Calculations on a Si vacancy near the interface of Al2O3 on 4H-SiC(0001) (0.8 Å into the 4H-SiC from interface 1, the Si face, (0001), of 4H-SiC against Al2O3, at a site bonded to 3 C + 1 O) with HISS (remark: one site in one model; a metastable level in HSE06; the defect moves or rebonds away from this site; not converged with the cell's size; the same calculation in HSE06 missed its lab check) yield a position of the -3/-4 charge transition level relative to the valence-band maximum of 4H-SiC of 1.53 eV.

Calculations on an O atom (bonded to 3 Ga at 1.86 to 1.97 Å) in amorphous InGaO_x (In/Ga = 1/2) (melt-quench model no. 3, without defects) with r²SCAN with semicore states (remark: such values missed their lab check; a learned potential made the glass) yield a C_Q(¹⁷O) of 6.14 MHz.

With rev-vdW-DF2, we obtain for the band of the Si-O stretch of O bonded to Hf and Si (mixed with the Hf-O stretch of O bonded to Hf and Si; one mode per cell) at the reacting site after the step O-HfCl3* + MeOH → O-HfCl2(OMe)* + HCl (earlier: HfCl4 binds at O-H and loses Cl as HCl) on α-cristobalite SiO2(101) with 4.9 single silanols per nm² (1.6 nm² cell) (remark: not checked against measurements; the product may have lower forms) an integrated IR absorption intensity per cell, polarised along the surface normal of 210 km/mol.

Calculations on an O atom (neighbours Ga at 1.94 Å (which has 5 O), Ga at 1.96 Å (4 O), In at 2.20 Å (4 O), In at 2.54 Å (6 O); 2.74 Å from the defect) at an O vacancy with one H 2.8 Å away (charge 0; as H on metal; the missing O was bonded to 1 In, 1 Ga and 2 Zn; the metals nearest to the vacant site are Ga at 2.0 Å, In at 2.0 Å, Zn at 2.2 Å, Zn at 2.5 Å and In at 3.6 Å) in a-InGaZnO (In:Ga:Zn = 3:2:1) with LAK on r²SCAN geometries (remark: a learned potential made the glass; it may ionize in a larger cell; this form is never the stable one in HSE06) yield a s-projected atomic spin population (PAW sphere) of 0.013 electrons and an atomic p spin population (PAW sphere) of 0.085 electrons.